Simulation summary

r2SCAN+rVV10 predicts that the reaction [C4H9S]* + AlHMe2 → Me* + [C4H9S]AlHMe (AlHMe2 = hydridodimethylaluminium) at a full inhibitor layer of butanethiol (bound by BuSH → C4H9S* + ½ H2; 5.6 per nm²), less one molecule per cell, on bare TiN(100) (1.78 nm² cell) (remark: not checked against measurements; other bonds change too; the reference layer relaxed to a lower form) has a reaction energy from the separated reactants to the separated products of 0.90 eV. transition-state theory on r2SCAN+rVV10 predicts that the reaction [C2H2N3]* + Ru(tmm)(CO)3 → [C2H2N3]Ru(tmm)(CO)2* + CO (Ru(tmm)(CO)3 = tricarbonyl(trimethylenemethane)ruthenium) at a full inhibitor layer of 1,2,4-triazole (bound by triazole → C2H2N3* + ½ H2; 5.4 per nm²), less one molecule per cell, on clean Cu(111) surface (cell footprint 1.48 nm², gas pressure set to 10 Pa) (remark: not checked against measurements; a spectator ligand has slipped on or left its metal; an unconfirmed saddle; its electronic state is in doubt; the top may be a constrained point on the way into the layer; with estimated vibrations) has an Arrhenius activation energy of the reaction from the adsorbed state at 250 °C of 1.54 eV, a log10 of the attempt frequency for reaction from the adsorbed state in s⁻¹ at 250 °C of 12.6, a log k (base 10, k in s⁻¹) for the surface reaction from the adsorbed state at 250 °C of -2.2, a common logarithm of the rate coefficient for the reverse process (per second) at 250 °C of 5.9 and a log10 γ (γ = reaction probability per collision) at 250 °C of -15.0. ωB97M-V//r2SCAN+rVV10 predicts that the reaction O-[C3H9Si]* + ZrCp(NMe2)3 → O-Zr(C5H5)(NMe2)2* + [C3H9Si]NMe2 (ZrCp(NMe2)3 = (cyclopentadienyl)tris(dimethylamido)zirconium) at a full inhibitor layer of (dimethylamino)trimethylsilane (bound by SiMe3(NMe2) + H* → SiC3H9* + C2H7N; 2.5 per nm²), less one molecule per cell, on a-HfO<sub>2</sub> with a surface OH coverage of 6.7 per nm² (1.19 nm² surface unit cell) (remark: not checked against measurements; one patch of a glass that a learned potential made) has an adsorbed-product state energy with respect to the isolated reactants of -1.52 eV and a reaction energy from the separated reactants to the separated products of -0.78 eV. transition-state theory on optB88-vdW//r2SCAN+rVV10 gives the reaction O-H* + SiH2I2 → O-SiH2I* + HI at a full inhibitor layer of (dimethylamino)trimethylsilane (bound by SiMe3(NMe2) + H* → SiC3H9* + C2H7N; 2.8 per nm²) on a-SiO<sub>2</sub> with a surface OH coverage of 4.1 per nm² (cell footprint 1.45 nm², gas pressure set to 10 Pa) (remark: not checked against measurements; one patch of a glass that a learned potential made; the slab has a lower form; with estimated vibrations) an Arrhenius activation energy of the reaction from the adsorbed state at 400 °C of 1.54 eV, a log k (base 10, k in s⁻¹) for the surface reaction from the adsorbed state at 400 °C of 0.5, a common logarithm of the rate coefficient for the reverse process (per second) at 400 °C of -0.3 and a log10 γ (γ = reaction probability per collision) at 400 °C of -13.2. transition-state theory on r2SCAN+rVV10 gives the reaction MoO2Cl2 → MoO2Cl* + Cl* at a full inhibitor layer of aniline (bound by aniline → C6H6N* + ½ H2; 2.7 per nm²), less one molecule per cell, on bare W(110) (1.48 nm² cell, gas at 10 Pa) (remark: not checked against measurements; the product can fall back, so it assumes a further step that takes 1 s; with estimated vibrations) a log10 of the site-normalized net reaction rate in s⁻¹ at 250 °C, with competing channels neglected of -2.7, a log10 of the site-normalized net reaction rate in s⁻¹ at 400 °C, with competing channels neglected of -2.1 and a log10 of the site-normalized net reaction rate in s⁻¹ at 550 °C, with competing channels neglected of -1.7. transition-state theory on r2SCAN+rVV10 predicts that the reaction Ru(tmm)(CO)3 → C7H5O3Ru* + H* (by C-H scission; Ru(tmm)(CO)3 = tricarbonyl(trimethylenemethane)ruthenium) at a full inhibitor layer of butanoic acid (bound by nPrCOOH → C4H7O2* + ½ H2; 6.3 per nm²) on clean Ru(0001) surface (cell footprint 1.57 nm², gas pressure set to 10 Pa) (remark: not checked against measurements; from a constrained structure, not a true saddle; the final products' energy is unknown; the inhibitors move aside, over an unknown barrier; with estimated vibrations) has a log10 of the site-normalized net reaction rate in s⁻¹ at 150 °C, with competing channels neglected of -82.5, a log10 of the site-normalized net reaction rate in s⁻¹ at 250 °C, with competing channels neglected of -67.0 and a log10 of the site-normalized net reaction rate in s⁻¹ at 350 °C, with competing channels neglected of -56.4. r2SCAN+rVV10 gives tetrakis(ethylmethylamido)hafnium adsorbed on dimerized Si(100)-(2×1) slab bearing one OH per dimer along one side of the row and one H per dimer along the other (1.18 nm² surface unit cell) (remark: crowded by its periodic images) a change in surface dipole moment per simulation cell upon adsorption (positive when its positive end faces outward) of 0.01 e Å, a zero-point vibrational energy correction to E<sub>ads</sub> of 0.07 eV and a harmonic adsorption entropy at 250 °C and 1 bar of -274 J/(mol K).